DFT results

crystal	symmetry	system	theory	E_vac − E_CBM [eV]
ordered Ge₀.₅SiSn₀.₅C	Cm	(010)-oriented surface, 7.0 Å film	PBE	4.46